W3Si (P4/nmm, No. 129), (001) slab by r²SCAN → E_surf 2.32 J/m2
Au17GaAl18S36 (P-6m2, No. 187) by B3LYP → ΔEf -0.92 eV per atom